Calculated properties

| compound | case | theory | remark | log10 of the equilibrium fractional coverage by the intact molecule at 250 °C, ignoring reactions |
|---|---|---|---|---|
| OH-terminated amorphous SiO₂ (4.1 OH nm⁻²) | WF6 adsorbed, lateral cell area 1.45 nm², under 10 Pa of gas | transition-state theory on HSE06-D3(BJ)//r2SCAN+rVV10 | not checked against measurements; one patch of a glass that a learned potential made; the slab has a lower form | -6.5 |